CdPb5S2Se4 (P1), on the lattice of CdHg5S2Se4
functional: HISS+SOC
calculated electronic band gap: 0.56 eV